DFT results

Ga4Al4TeSe3S4 [P3m1] by HSE06+D3 => average volume per atom 24.5 A^3/atom